Calculated properties

hybrid DFT (HSE06) predicts that a Mg$_6$Ga$_2$N(111) slab (Fm$\bar{3}$m, No. 225) (9.9 Å thick film) (remark: doubtful: it includes the strain energy of another functional's geometry) has a surface energy of 0.71 J/m^2.
SevenNet-0 (machine-learned potential) predicts that a TlFeBr$_4$(001) slab (Pnna, No. 52) (10.1 Å thick film) (remark: not the ground state) has a surface energy of 0.02 J/m^2.
HISS gives a Sc$_3$Rh$_2$In$_3$(10$\bar{1}$0) slab (P$\bar{6}$2m, No. 189) (6.4 Å thick film) (remark: doubtful: it includes the strain energy of another functional's geometry) a surface energy of 1.59 J/m^2.
DFT (PBEsol) gives an Y$_2$Sb(100) slab (P4/nmm, No. 129) (4.4 Å thick film) a surface energy of 1.08 J/m^2.